formula  space group  system  functional  remark  result
reaction Ir(MeCp)(chd)* → Ir(MeCp)* + chd* on Ir(211) precovered with 7.7 NH per nm²  -  1.82 nm² cell, chd: 1,3-cyclohexadiene  harmonic transition-state theory on r²SCAN+rVV10//rev-vdW-DF2  the same calculation in rev-vdW-DF2 missed its lab check on clean surfaces' barriers; the barrier may be far too high, as the path may not begin at the reactant's lowest pose; a lower path may have been missed; DFT didn't follow the whole path; may be too fast, as any rise to the separated fragments isn't counted  log10 γ (reaction probability per gas-phase collision with the surface, no blocking by the layer, 300 °C) -3.9
hydroxylated rutile SnO2(110) with 4.7 terminal and 4.7 bridging OH per nm²  -  C atom (in C2H5Ga; bonded to 3 H and C) of the adsorbed product of the step O-H* + O-GaEt2* → (O)2GaEt* + C2H6 (earlier: GaEt3 binds at O-H and loses Et as C2H6), coverage 0.78 per nm²  r²SCAN ΔSCF on r²SCAN+rVV10 geometries  its lab check passed, but had no case like this; the product may have lower forms  binding energy Eb of the carbon 1s level with respect to the vacuum level of the surface without adsorbates (calibrated to one measured line) 289.58 eV
H2* → 2 H* on Al/Rh-terminated RhAl(110) with 3.0 N(CH3)2 per nm² preadsorbed  -  1.01 nm² cell  harmonic transition-state theory on r²SCAN+rVV10//rev-vdW-DF2  the same calculation in rev-vdW-DF2 missed its lab check on clean surfaces' barriers  log10 of the site-normalized backward rate constant in s⁻¹ at unit coverages, 300 °C 5.8; log10 γ (reaction probability per gas-phase collision with the surface, no blocking by the layer, 300 °C) 0.0
(CH3)2NNH2* → CH3N(CH2)NH2* + H* on Ru(0001) already carrying 11.8 × 10¹⁴ F adatoms/cm²  -  1.02 nm² cell  optB88-vdW//rev-vdW-DF2  the same calculation in rev-vdW-DF2 missed its lab check on clean surfaces' barriers; the barrier may be too high, as the path starts above the reactants' lowest state; any barrier to entering the layer is left out  ETS relative to the gas-phase reactant -1.29 eV
ordered Ga0.75Al0.25P  P-43m, #215  Ta_i, an ordered alloy  DD-RSH-CAM  a lower state may be missing; this method missed its lab check on levels  300 K emission peak width (FWHM) for capture of a CBM electron by the +2 charge state 0.22 eV
monoclinic HfO2  P21/c  Sn on Hf's site next to W on Hf's site, charge +1, spin 1/2, about C1 symmetry, nucleus: O with 1 W at 1.97 Å and 2 Hf at 2.10 to 2.17 Å, 1.97 Å from the atom with the most spin  r²SCAN on HSE06 geometries  -  electric quadrupole interaction constant eQV_zz/h of O-17 -2.77 MHz; Voronoi atomic spin population ρ 0.037 electrons
OH-terminated α-cristobalite SiO2(101) with 4.9 single Si-OH groups per nm²  -  band of the umbrella of CH3 bonded to O (3 modes per cell) at the reacting site after the step Hf-O-H* + Ti(OMe)4 → Hf-O-Ti(OMe)3* + MeOH (earlier: HfCl4 binds at O-H and loses Cl as HCl, then H2O replaces the grafted group's Cl with OH, releasing HCl (three times)), 1.6 nm² cell  r²SCAN+rVV10  such values missed their lab check in r2SCAN+rVV10; the product may have lower forms  intensity-weighted ⟨ν̃_harm⟩ 1464 1/cm; harmonic frequency of the deuterated isotopologue (D replacing H) 1102 1/cm
alpha-Al2O3  -  Ta_Al, net spin 1 μB at charge -3 and 0 μB at charge -4, in a metastable form at charge -3  HSE06  one charge is never the lowest (negative U); an unsure charge correction; such energies were too low in their lab check  E_abs for electron photoemission to the conduction band from q = -4 (vertical) 2.28 eV; vertical emission energy for radiative hole capture at charge state -4 5.83 eV
amorphous In-Ga-Zn oxide (In:Ga:Zn = 10:1:1)  -  In atom (bonded to 6 O; 3.89 Å from the defect) at interstitial H (charge -1; as a hydroxyl; nearest metals Ga at 2.5 Å, In at 2.7 Å, In at 2.9 Å, In at 2.9 Å and In at 2.9 Å)  LAK on r²SCAN geometries  such values missed their lab check, which had only other elements; a learned potential made the glass; metals trap two of the electrons, and in HSE06 such forms are almost never as stable as charge +1  C_Q(¹¹⁵In) -152 MHz
GaP  -  Pt_Ga, in its lowest form at each charge  HSE06  the spin is unsure; not checked against measurements  formation energy change ΔE_form of the defect in charge state 0 for a -1.5% hydrostatic change in cell volume -12 meV; formation energy change ΔE_form of the defect in charge state 0 for a +1.5% hydrostatic change in cell volume 12 meV; formation energy shift for q = 0 under -2% in-plane biaxial strain on (001), energetically preferred orientation -25 meV; formation energy shift for q = 0 under +2% in-plane biaxial strain on (001), energetically preferred orientation 14 meV; ΔE_form (-1% strain, uniaxial stress ∥ [110], q = 0, most stable orientation) -5 meV; ΔE_form (+1% strain, uniaxial stress ∥ [110], q = 0, most stable orientation) 4 meV
Pca2_1 Hf0.5Zr0.5O2 (010) slab in vacuum (6 cation layers)  -  polar axis c, Hf and Zr in alternate planes, 2×1 cell, bare, doped with 2 N for O and 1 O vacancy per 53 Å² cell, dopants in the second cation layer  one-shot HSE06 on r²SCAN+rVV10 orbitals and geometries  not checked against measurements  reaction energy for N doping by NH3 with H2O given off 2.455 eV per N
hydroxylated wurtzite ZnO(0001), with 5.6 bridging OH per nm²  -  reaction O-H* + Ta(NMe2)5 → O-Ta(NMe2)4* + HNMe2 (first ligand exchange), 1.08 nm² cell  r²SCAN+rVV10  the polar slab has an unscreened field  Bader atomic charge Q(H) of the reacting atom in the transition-state structure 0.55 e; Bader atomic charge Q(Ta) of the reacting atom in the transition-state structure 2.77 e; Bader atomic charge Q(N) of the reacting atom in the transition-state structure -1.18 e
Ni on Si's site near the interface of pseudomorphic Si0.75Ge0.25 on Si(001)  -  2.1 Å into the Si0.75Ge0.25 from interface 1, at a site bonded to 4 Si  TASK  one site in one model; one charge is only metastable  (+1/0) charge transition level above the VBM of Si0.75Ge0.25 -0.18 eV
a bilayer of GaSe-type GaInS2 (S-In-Ga-S from the bottom) on HfSe2 in AbC CaaC stacking  -  sites lettered from the bottom, anions in capitals, strained to a common lattice  rev-vdW-DF2  not checked against measurements; sensitive to the choice of valence shells  energy relative to AbC AbbA stacking 77.53 meV per unit cell; vertical distance between the nearest atomic planes of adjacent layers 3.615 angstrom
hexagonal La2O3  P-3m1, #164  V_O-F_O pair, charge -2, spin 3/2, on the O site with 6 La at a mean 2.73 Å and the O site with 4 La at a mean 2.39 Å, about Cs symmetry, nucleus: La with 6 O at 2.31 to 2.73 Å and 1 F at 2.96 Å, 3.83 Å from the atom with the most spin  PBEsol on HSE06 geometries  hardly checked against measurements for such a metal; the ground state is unsure; the orbital term is left out, and may be large; the isotropic part lacks core polarization  ¹³⁹La isotropic hyperfine coupling constant 65.8 MHz; axial component T of the ¹³⁹La A-tensor (A∥ = a_iso + 2T) 7.40 MHz
Cl-terminated Si(111) (one Cl per surface Si atom)  -  one impact of a neutral 25 eV Ar atom, incident along the normal, aimed at a point 0.1 Å from the highest Si atom, on a line that passes 0.10 Å from Cl 2.1 Å above the top and 0.10 Å from Si at the top, slab at 0 K  r²SCAN molecular dynamics  one trajectory, not a mean  maximum depth d_max of Ar below the topmost host atom (negative above it) -3.23 angstrom; closest approach d_min of the incident particle to any Cl atom 1.58 angstrom; highest single-atom silicon recoil energy in the target 16.85 eV; highest single-atom chlorine recoil energy in the target 10.64 eV
amorphous multicomponent oxide with In, Ga and Zn cations in a mole ratio of 2:1:3  -  O atom (bonded to 2 In, 1 Ga and 1 Zn; 3.08 Å from the defect) at an O vacancy holding one H (charge -1; as H on metal; the missing O was bonded to 2 In and 1 Ga; nearest metals In at 1.9 Å, Ga at 1.9 Å, In at 2.4 Å, Zn at 2.6 Å and Zn at 3.3 Å)  r²SCAN  not checked against measurements; a learned potential made the glass; it may ionize in a larger cell; metals trap two of the electrons, and in HSE06 such forms are almost never as stable as charge +1; without the cell's charged background, about 0.2 eV higher per unit of positive charge; with the core hole its sign may differ  initial-state O 1s binding energy relative to the average for oxygen in the defect-free film -0.45 eV; O 1s BE shift (initial state only, same atom, defective minus pristine) 0.06 eV
bare β-Ga2O3(010)  -  reaction H2 → H* + H* (dissociative adsorption), 1.37 nm² cell  rev-vdW-DF2//r²SCAN+rVV10  r2SCAN+rVV10 missed its lab check on barriers; a product with both H on O may be much lower  reverse reaction barrier 0.79 eV
cubic Y2O3  Ia-3  F on O's site, net spin 0 μB at charge +1 and 1 μB at charge 0  HISS  this method missed its lab check  (+1/0) donor level above the valence band 5.78 eV; (+1/0) donor level below the conduction band 0.64 eV
Cu  Fm-3m, #225  substitutional Al-Mo pair (both on Cu sites), 108-site supercell  r²SCAN  this method missed its lab check on indium's pairs in Cu and Ag  maximum binding energy among the configurations examined (attraction positive) 0.090 eV
anatase TiO2 (I41/amd) with Ge on 3.12% of the Ti sites (9.1×10²⁰ cm⁻³)  -  periodic array of neutral dopants, at the undoped r2SCAN lattice, no spin-orbit coupling  LAK on r²SCAN geometries  not checked against measurements  doped-to-undoped conduction band velocity ratio at the filling level for one electron per dopant, corrected for supercell band folding 0.97; spectral weight of the unfolded conduction band at the hypothetical EF for n = N_dopant 92 %; site-projected CB weight on Ge (at the filling level for 1 electron/dopant) 0.0 %; projected weight of the undoped conduction band on the atom to be replaced, at the level one electron per dopant would reach 3.0 %
GaAs:Pb (F-43m, [Pb] = 1.4×10²¹ cm⁻³, 6.25% of the Ga sublattice)  -  periodic array of neutral dopants, at the undoped r2SCAN lattice, no spin-orbit coupling  LAK on r²SCAN geometries  not checked against measurements; its carriers are neither clearly free nor bound  position of the L conduction-band minimum relative to Ec before doping 0.276 eV
atomic N adsorbed on Mo(110) precovered with 1.7 C6H6 per nm²  -  1.75 nm² cell  rev-vdW-DF2  this method missed its lab check on clean surfaces; the clean surface's cell may differ in width  ΔΔE_ads vs. clean surface (positive = weaker binding) -0.08 eV
tetragonal perovskite TiPbO3  -  Ni_Ti  r²SCAN  this charge state isn't settled  QTAIM charge of the Ni atom with the defect in the 0 charge state 1.54 e; QTAIM charge of the Ni atom with the defect in the -1 charge state 1.48 e
amorphous Ga-Zn-O with Ga:Zn = 1:5  -  O atom (bonded to 1 Ga and 2 Zn; 3.88 Å from the defect) at interstitial H (charge +1; as a hydroxyl; nearest metals Zn at 2.3 Å, Zn at 2.3 Å, Zn at 2.5 Å, Zn at 2.6 Å and Zn at 2.6 Å)  r²SCAN  such values missed their lab check; a learned potential made the glass  ¹⁷O quadrupole coupling constant (C_Q) 3.77 MHz; EFG asymmetry parameter η 0.82
clean GaN(10-10) surface  -  one impact of a neutral 15 eV Ar atom, incident along the normal, aimed at a point 0.1 Å from the middle of the widest gap between the top atoms, on a line that passes 1.64 Å from N at the top and 1.73 Å from Ga 0.3 Å below the top, slab at 0 K, depths below the host's highest atom, negative above it  r²SCAN molecular dynamics  one trajectory, not a mean  depth of the impinging particle after 64.4 fs of simulation time -0.22 angstrom; depth of the impinging particle after 84 fs of simulation time -0.83 angstrom; depth of the impinging particle after 98.1 fs of simulation time -1.43 angstrom; depth of the impinging particle after 112.1 fs of simulation time -2.05 angstrom; depth of the impinging particle after 126.1 fs of simulation time -2.69 angstrom
reaction Al(Me-amd)Cl* → Al(Me-amd)* + Cl* on Al/Cu-terminated θ-CuAl2(101)  -  Me-amd: N,N'-dimethylacetamidinate  r²SCAN+rVV10//rev-vdW-DF2  this method puts whole depositions too far uphill  ΔE of reaction with adsorbates at infinite separation -0.02 eV
β-Si3N4(10-10) with 4.5 NH2 and 4.5 NH per nm²  -  band of the scissor of NH2 bonded to Si (4 modes per cell) at the reacting site after the step N-H* + HfCl4 → N-HfCl3* + HCl, 1.3 nm² cell  r²SCAN+rVV10  such values missed their lab check in r2SCAN+rVV10; the product may have lower forms  harmonic frequency ω of the band's lowest-frequency mode 1558 1/cm; harmonic vibrational frequency of the band's highest mode 1582 1/cm; vibrational wavenumber (harmonic, probing field normal to the surface) 1580 1/cm; IR frequency in the harmonic approximation, with the E-field along the surface 1571 1/cm
the aqueous cleavage of the Si-C bond of Si(OH)F2-CH2SiH3 (a cluster model of SiC or SiCO) by H3PO4  -  3 further explicit waters, etchant at 1 mol/L, associative path  r²SCAN-D4/SMD//B3LYP-D4  this method missed its lab check  G_rel of the reactant complex (RC) at 25 °C, with the infinitely separated reactants set to zero 10.4 kJ/mol; Gibbs energy of activation Δ‡G for TS1 measured from the isolated reactants (formation of the Si-O bond, 25 °C) 36.1 kJ/mol; G(adduct intermediate) − G(separated reactants) at 25 °C 28.4 kJ/mol; TS2 free energy relative to the reactants at infinite separation (Si-C breaking, transfer of 2 H, T = 25 °C) 145.2 kJ/mol; Gibbs free energy of the product complex relative to the separated reactants at 25 °C -60.2 kJ/mol
amorphous CaMgSi2O6 network  -  reaction Mg-O + NH3 → Mg-NH2 + H-O of one molecule with one Mg-O bond, at one 1.99 Å bond picked as typical, with the attacked Mg bonded to 5 O, and the leaving O to 1 Si, 1 Mg and 1 Ca at angles of 101° and 114° to the bond  r²SCAN+rVV10  not checked against measurements; a learned potential made the glass; other bonds change too; the search is unsure in glasses with a metal  ΔE(free molecule + empty glass → pre-reaction complex) -0.17 eV
baddeleyite (ZrO2)  -  Nb_Zr-Mg_Zr pair, charge -2, spin 1/2, about C1 symmetry, nucleus: O with 3 Zr at 2.13 to 2.27 Å and 1 Nb at 2.19 Å, 2.19 Å from the atom with the most spin  PBEsol on HSE06 geometries  the sign means little, as η is near 1  electric quadrupole interaction constant eQV_zz/h of O-17 0.93 MHz
surface dissociation step HfHCl2* + * → HfHCl* + Cl* on Hf/N-terminated HfN(100)  -  -  rev-vdW-DF2  this method puts whole depositions too far uphill  ΔE of reaction with adsorbates at infinite separation 0.31 eV